Calculated properties

| compound | space group | method | remark | energy of mixing from InSbSe and InSbS in the Pm structure [meV/atom] |
|---|---|---|---|---|
| ordered InSbSe₀.₇₅S₀.₂₅ | Cm | vdW-DF-C09 | doubtful: it includes the strain energy of another functional's geometry | 0.126 |